Simulation summary

At the rev-vdW-DF2 level, hexagonal vanadium telluride (VTe2) (P6_3mc) ((0001) biaxial strain, ε = +1.5%) shows a lattice constant a of 3.637 Å, a lattice constant c of 13.29 Å, a density of 6.681 g/cm³, a mean distance to the nearest neighbour of 2.702 Å, a shortest distance from Te to its first shell of neighbours of 2.701 Å and a longest distance from Te to its first shell of neighbours of 2.706 Å.